| crystal | symmetry | case | theory | remark | result |
|---|---|---|---|---|---|
| a-InGaZnO4 obtained at a quenching rate of 3 K ps⁻¹ | - | O atom (neighbours Zn at 1.85 Å (which has 4 O), Ga at 1.91 Å (5 O), In at 2.21 Å (6 O); 2.18 Å from the defect) at an O vacancy holding one H (charge +1; as H on metal; the missing O was bonded to 1 In, 1 Ga and 2 Zn; nearest metals Ga at 1.9 Å, Zn at 2.1 Å, Zn at 2.5 Å, In at 2.6 Å and Ga at 3.5 Å) | HSE06 ΔSCF on r2SCAN geometries | not checked against measurements; a learned potential made the glass; without the cell's charged background, about 0.2 eV higher per unit of positive charge | core-level O 1s binding-energy shift (relative to its element's mean in the defect-free film) -0.68 eV |
| hydroxylated monoclinic HfO2(001), with 7.6 bridging OH per nm² | - | O atom (in ClMoO2; bonded to Mo) of the adsorbed product of the step O-H* + MoO2Cl2 → O-MoO2Cl* + HCl, coverage 0.95 per nm² | r2SCAN ΔSCF on r2SCAN+rVV10 geometries | not checked against measurements; the product may have lower forms | core-level O 1s binding-energy shift (relative to O bonded to Mo in gaseous MoO2Cl2) -2.65 eV; initial-state part of the O 1s shift (relative to O bonded to Mo in gaseous MoO2Cl2) -1.08 eV; final-state (screening) part of the O 1s shift (relative to O bonded to Mo in gaseous MoO2Cl2) -1.57 eV |
| a-Al2O3 on a-InGa3Zn2O8 | - | O atom (bonded to 3 Al at 1.77 to 1.86 Å; 3.3 Å from the defect's centre; 2.4 Å into the amorphous Al2O3 from the interface) at an O vacancy with added 2 H (charge +2; 0.9 Å into the amorphous InGa3Zn2O8 from the interface) in a stack | PBEsol ΔSCF on HSE06 geometries | atoms' shifts narrowly missed their lab check; one small model of the interface; includes a wider rearrangement of the stack | core-level O 1s binding-energy shift (relative to the same atom without the defect) 0.82 eV; initial-state part of the O 1s shift (relative to the same atom without the defect) 0.76 eV; final-state (screening) part of the O 1s shift (relative to the same atom without the defect) 0.06 eV |
| amorphous HfO2 on amorphous Al2O3 | - | O atom (bonded to 3 Hf at 2.06 to 2.15 Å; 0.7 Å into the amorphous HfO2 from the interface) in a stack | HSE06 ΔSCF | atoms' shifts narrowly missed their lab check; one small model of the interface | core-level O 1s binding-energy shift (relative to the mean line inside the amorphous HfO2) 0.07 eV |
| amorphous-phase In2O3 | - | O atom (neighbours In at 1.99 Å (which has 5 O), In at 2.06 Å (6 O), In at 2.11 Å (6 O)), quenched, defect-free, sample ID 3 | LAK ΔSCF on r2SCAN geometries | not checked against measurements; a learned potential made the glass | core-level O 1s binding-energy shift (relative to its element's mean in the defect-free film) -0.41 eV |
| ZrO2-on-SiO2 dielectric stack on the (001) surface of silicon | - | O atom (bonded to 2 Si at 1.64 to 1.65 Å with an angle of 167°; 2.6 Å into the amorphous SiO2 from the Si/SiO2 interface at the channel's lower face) in a stack | PBEsol ΔSCF on HSE06 geometries | atoms' shifts narrowly missed their lab check; one small model of the interface | core-level O 1s binding-energy shift (relative to the mean line inside the amorphous SiO2 on the channel's upper face) 0.16 eV; initial-state part of the O 1s shift (relative to the mean line inside the amorphous SiO2 on the channel's upper face) 0.31 eV; final-state (screening) part of the O 1s shift (relative to the mean line inside the amorphous SiO2 on the channel's upper face) -0.15 eV |
| Al2O3/GaN(0001) interface | - | O atom (bonded to 4 Al at 1.86 to 2.07 Å; 2.8 Å from the defect's centre; 3.8 Å into the amorphous Al2O3 from the interface at the N face (000-1) of GaN) at interstitial H (charge -1; 5.0 Å into the amorphous Al2O3 from the interface at the N face (000-1) of GaN) in a stack | HSE06 ΔSCF | atoms' shifts narrowly missed their lab check; one small model of the interface; the glass has partly ordered | core-level O 1s binding-energy shift (relative to the same atom without the defect) -0.42 eV |
| amorphous SiO2 with an orthorhombic Hf0.5Zr0.5O2(100) overlayer | - | O atom (bonded to 2 Hf at 2.06 to 2.11 Å and 1 Zr at 2.14 Å; 2.7 Å from the defect's centre; 5.7 Å into the orthorhombic Hf0.5Zr0.5O2 from the interface) at an O vacancy (charge +1; spin moment 1 μB; 3.0 Å into the orthorhombic Hf0.5Zr0.5O2 from the interface) in a stack | HSE06 ΔSCF | atoms' shifts narrowly missed their lab check; one small model of the interface; the alloy is an ordered stand-in; the mean of any spin-split line | core-level O 1s binding-energy shift (relative to the mean line inside the orthorhombic Hf0.5Zr0.5O2 without the defect) 0.08 eV |
| a-SiO2 on a-InGaZnO4 | - | O atom (bonded to 1 Ga at 1.83 Å, 1 Zn at 2.03 Å and 1 In at 2.15 Å; 2.7 Å from the defect's centre; 3.9 Å into the amorphous InGaZnO4 from the interface) at an O vacancy with added H (charge +3; 1.8 Å into the amorphous InGaZnO4 from the interface) in a stack | r2SCAN ΔSCF on HSE06 geometries | atoms' shifts narrowly missed their lab check; one small model of the interface; includes a wider rearrangement of the stack; atoms move off their sites; the passivant doesn't stay bonded at the defect | core-level O 1s binding-energy shift (relative to the same atom without the defect) 0.52 eV |
| clean Mo(110) | - | O atom (bonded to H and C, and to Mo of the surface; donating an H bond to O) of intact adsorbed acetylacetone (enol), at a coverage of 0.89/nm² | RPBE ΔSCF on r2SCAN+rVV10 geometries | not checked against measurements | core-level O 1s binding-energy shift (relative to O bonded to H and C in gaseous Hacac, after adding the adsorbate-free surface's work function) -1.40 eV |
| monoclinic Ga2O3 | - | indium incorporated on the gallium sublattice, charge 0, on the Ga site with 6 O at 1.94 to 2.07 Å, atom: O with 2 Ga at 1.82 Å and 1 In at 2.07 Å, 2.1 Å from the defect | r2SCAN ΔSCF | such values missed their lab check | core-level O 1s binding-energy shift (relative to the same site in the perfect crystal) -0.13 eV; core-level O 1s binding-energy shift (relative to the mean over O's sites in the perfect crystal) 0.00 eV; initial-state part of the O 1s shift (relative to the same site in the perfect crystal) -0.13 eV; final-state (screening) part of the O 1s shift (relative to the same site in the perfect crystal) 0.00 eV |
| non-crystalline In–Ga–Zn oxide with [In]:[Ga]:[Zn] = 2:1:1 | - | O atom (neighbours Zn at 1.95 Å (which has 4 O), Zn at 2.01 Å (4 O), In at 2.04 Å (4 O), Zn at 2.34 Å (5 O); 3.06 Å from the defect) at an O vacancy (charge 0; the missing O was bonded to 3 In and 1 Zn; nearest metals Zn at 1.7 Å, In at 2.1 Å, In at 2.1 Å, In at 2.6 Å and In at 3.5 Å) | r2SCAN ΔSCF | not checked against measurements; a learned potential made the glass | core-level O 1s binding-energy shift (relative to its element's mean in the defect-free film) -0.02 eV |
| non-crystalline In–Ga–Zn oxide with [In]:[Ga]:[Zn] = 3:1:2 | - | O atom (neighbours Zn at 1.95 Å (which has 4 O), Ga at 1.96 Å (5 O), Zn at 1.97 Å (4 O), Zn at 2.07 Å (4 O)), quenched, defect-free, sample ID 7 | r2SCAN ΔSCF | not checked against measurements; a learned potential made the glass | core-level O 1s binding-energy shift (relative to its element's mean in the defect-free film) 0.55 eV |
| Cl–Si(100)(2×1) with one Si–Cl bond per dimer atom | - | O atom (in C4H12HfO4; bonded to C and Hf; one of 2 alike) of reacted Hf(OMe)4 (turned into C4H12Cl2HfO4 (with Cl2 from the slab, on Si)), at a coverage of 0.85/nm² | PBEsol ΔSCF on r2SCAN+rVV10 geometries | not checked against measurements; other products may be lower | core-level O 1s binding-energy shift (relative to O bonded to C and Hf in gaseous Hf(OMe)4) -0.33 eV |
| β-N4Si3 | - | complex formed by carbon incorporated on the nitrogen sublattice and an interstitial oxygen atom, charge -1, on the N site with 3 Si at 1.73 to 1.74 Å, atom: O with 1 C at 1.49 Å and 1 Si at 1.87 Å, part of the defect | HSE06 ΔSCF on r2SCAN geometries | such values missed their lab check | core-level O 1s binding-energy shift (relative to O on N's site at charge +1) -4.37 eV |
| a-Al2O3 on a-InGaZnO4 | - | O atom (bonded to 1 H at 0.99 Å, 1 Ga at 1.88 Å and 1 In at 2.23 Å; bonded to the added H; 3.8 Å into the amorphous InGaZnO4 from the interface) at interstitial H (charge +1; 4.7 Å into the amorphous InGaZnO4 from the interface) in a stack | HSE06 ΔSCF | atoms' shifts narrowly missed their lab check; one small model of the interface; includes a wider rearrangement of the stack; not converged with the cell's size | core-level O 1s binding-energy shift (relative to the mean line inside the amorphous InGaZnO4 without the defect) 1.89 eV |
| zincite (OZn) | - | tantalum incorporated on the zinc sublattice, charge +3, atom: O with 1 Ta at 1.90 Å and 3 Zn at 2.08 to 2.21 Å, 1.9 Å from the defect | r2SCAN ΔSCF | such values missed their lab check | core-level O 1s binding-energy shift (relative to the perfect crystal) 2.16 eV; initial-state part of the O 1s shift (relative to the perfect crystal) 2.20 eV; final-state (screening) part of the O 1s shift (relative to the perfect crystal) -0.04 eV |
| hydroxylated monoclinic ZrO2 (-111) facet with 4.5 μ-OH groups per nm² | - | O atom (in C3H5O2; bonded to C, and to Zr of the surface) of reacted EtCOOH (split into C3H5O2 (on Zr) and H (on O)), at a coverage of 0.75/nm² | HSE06 ΔSCF on r2SCAN+rVV10 geometries | not checked against measurements; other products may be lower | core-level O 1s binding-energy shift (relative to O bonded to C in gaseous EtCOOH) -1.93 eV |
| bixbyite O3Y2 | - | complex formed by nitrogen incorporated on the oxygen sublattice and a vacant oxygen site, charge +1, atom: O with 4 Y at 2.23 to 2.40 Å, 2.8 Å from the defect | r2SCAN ΔSCF | such values missed their lab check | core-level O 1s binding-energy shift (relative to the perfect crystal) 0.53 eV; initial-state part of the O 1s shift (relative to the perfect crystal) 0.60 eV; final-state (screening) part of the O 1s shift (relative to the perfect crystal) -0.07 eV |
| anatase TiO2 | I41/amd | Sb on Ti's site, charge +1, atom: O with 1 Sb at 1.98 Å and 2 Ti at 2.01 Å, 2.0 Å from the defect | PBEsol ΔSCF on r2SCAN geometries | such values missed their lab check | core-level O 1s binding-energy shift (relative to the perfect crystal) 0.43 eV |
| α-Al2O3 (0001) (hydroxylated, bridging OH: 15.3 nm⁻²) | - | O atom (in C12H27HfO3; bonded to C and Hf; accepting an H bond from O; O-C 1.41 Å, O-Hf 2.01 Å) of the adsorbed product of the step O-H* + Hf(OtBu)4 → O-Hf(OtBu)3* + tBuOH, at a coverage of 0.73/nm² | HSE06 ΔSCF on r2SCAN+rVV10 geometries | not checked against measurements; the product may have lower forms | core-level O 1s binding-energy shift (relative to O bonded to C and Hf in gaseous Hf(OtBu)4) -1.92 eV |
| SiO2 on Si(001) under 1.5% biaxial tension | - | O atom (bonded to 2 Si at 1.63 to 1.64 Å with an angle of 133°; 2.5 Å from the defect's centre; 2.8 Å into the amorphous SiO2 from the interface) at an O vacancy (charge 0; 2.6 Å into the amorphous SiO2 from the interface) in a stack | HSE06 ΔSCF | atoms' shifts narrowly missed their lab check; one small model of the interface | core-level O 1s binding-energy shift (relative to the same atom without the defect) -0.33 eV |
| α-quartz O2Si | - | fluorine incorporated on the oxygen sublattice, charge +1, atom: O with 2 Si at 1.58 to 1.64 Å, 2.6 Å from the defect | r2SCAN ΔSCF | such values missed their lab check | core-level O 1s binding-energy shift (relative to the perfect crystal) 1.54 eV; initial-state part of the O 1s shift (relative to the perfect crystal) 1.54 eV; final-state (screening) part of the O 1s shift (relative to the perfect crystal) 0.00 eV |
| amorphous Al2O3 on amorphous InGaZn4O7 | - | O atom (bonded to 3 Al at 1.81 to 2.02 Å; 4.3 Å from the defect's centre; 5.2 Å into the amorphous Al2O3 from the interface) at an O vacancy (charge +2; 5.1 Å into the amorphous Al2O3 from the interface) in a stack | HSE06 ΔSCF | atoms' shifts narrowly missed their lab check; one small model of the interface; includes a wider rearrangement of the stack; includes this model's interface dipole | core-level O 1s binding-energy shift (relative to the mean line inside the amorphous InGaZn4O7 without the defect) 1.25 eV |
| non-crystalline In–Ga–Zn oxide with [In]:[Ga]:[Zn] = 5:1:6 | - | O atom (neighbours Zn at 2.05 Å (which has 4 O), In at 2.08 Å (5 O), In at 2.17 Å (6 O), In at 2.18 Å (6 O)), quenched, defect-free, sample ID 1 | HSE06 ΔSCF on r2SCAN geometries | not checked against measurements; a learned potential made the glass | core-level O 1s binding-energy shift (relative to its element's mean in the defect-free film) 0.02 eV |
| HfO2/SiO2 on Si(001) (model 2) | - | O atom (bonded to 1 Si at 1.60 Å and 1 Hf at 1.97 Å with an angle of 146°; 0.8 Å into the amorphous SiO2 from the SiO2/HfO2 interface nearest the channel's lower face) in a stack | r2SCAN ΔSCF on HSE06 geometries | atoms' shifts narrowly missed their lab check; one small model of the interface | core-level O 1s binding-energy shift (relative to the mean line inside the amorphous SiO2 on the channel's upper face) -1.67 eV |
| a-In-Ga-O (cation ratio In:Ga = 1:5) | - | O atom (of a hydroxyl; neighbours Ga at 1.86 Å (which has 4 O), Ga at 1.96 Å (5 O); H at 0.982 Å; 0.98 Å from the defect) at interstitial H (charge +1; as a hydroxyl; nearest metals Ga at 2.3 Å, Ga at 2.4 Å, Ga at 2.5 Å, Ga at 2.8 Å and Ga at 3.4 Å) | HSE06 ΔSCF on r2SCAN geometries | a learned potential made the glass; includes a lasting rearrangement of the glass; without the cell's charged background, about 0.2 eV higher per unit of positive charge | core-level O 1s binding-energy shift (relative to its element's mean in the defect-free film) 1.37 eV |
| a-Ga-Zn-O (cation ratio Ga:Zn = 1:2) | - | O atom (neighbours Ga at 1.82 Å (which has 4 O), Zn at 1.92 Å (4 O), Zn at 1.93 Å (4 O); 2.99 Å from the defect) at an O vacancy (charge 0; the missing O was bonded to 4 Zn; nearest metals Zn at 1.5 Å, Zn at 1.5 Å, Zn at 1.8 Å, Ga at 2.9 Å and Zn at 3.0 Å) | LAK ΔSCF on r2SCAN geometries | not checked against measurements; a learned potential made the glass | core-level O 1s binding-energy shift (relative to its element's mean in the defect-free film) -0.69 eV |
| rock-salt MgO | - | complex formed by nitrogen incorporated on the oxygen sublattice and a vacant oxygen site, charge -1, atom: O with 6 Mg at 2.06 to 2.15 Å, 3.0 Å from the defect | HSE06 ΔSCF on r2SCAN geometries | such values missed their lab check | core-level O 1s binding-energy shift (relative to the perfect crystal) -0.63 eV |
| a-In-Ga-O (cation ratio In:Ga = 1:1) | - | O atom (neighbours Ga at 1.95 Å (which has 5 O), In at 2.08 Å (5 O), In at 2.27 Å (6 O), In at 2.39 Å (6 O)), quenched, defect-free, sample ID 2 | r2SCAN ΔSCF | not checked against measurements; a learned potential made the glass | core-level O 1s binding-energy shift (relative to its element's mean in the defect-free film) 0.46 eV |
| HfZrO4 | Pc | Ga on Hf's site next to interstitial H, polar orthorhombic phase, Hf and Zr in alternate (001) planes, charge -2, atom: O with 1 Ga at 1.97 Å, 2 Zr at 2.16 to 2.58 Å and 1 Hf at 2.28 Å, 2.0 Å from the defect | HSE06 ΔSCF on r2SCAN geometries | such values missed their lab check | core-level O 1s binding-energy shift (relative to the same site in the perfect crystal) -0.49 eV; core-level O 1s binding-energy shift (relative to the mean over O's sites in the perfect crystal) -0.73 eV |
| monoclinic HfO2(001) film on an amorphous SiO2 substrate | - | O atom (bonded to 1 H at 0.98 Å and 3 Hf at 2.13 to 2.55 Å; bonded to the added H; 3.1 Å into the monoclinic HfO2 from the interface) at an O vacancy with added 2 H (charge +4; 1.6 Å into the monoclinic HfO2 from the interface) in a stack | HSE06 ΔSCF | atoms' shifts narrowly missed their lab check; one small model of the interface; the passivant doesn't stay bonded at the defect | core-level O 1s binding-energy shift (relative to the same atom without the defect) 3.47 eV |